First-principles data

ThMoB$_{4}$ (thorium molybdenum boride) in Cmmm, (001) surface plane, terminated by ThMo over 4 B and, on the other side, terminated by 4 B over ThMo by DFT (r2SCAN) => surface energy averaged over both terminations 3.14 J m⁻², tensile surface stress averaged over both faces and all in-plane directions 1.8 N/m
Nb7S8 in P3m1, (10-11) surface, ending in S over Nb3S and, on the other side, ending in S over 2 S by DFT (r2SCAN) => surface energy averaged over both terminations 0.97 J m⁻², tensile surface stress averaged over both faces and all in-plane directions 1.6 N/m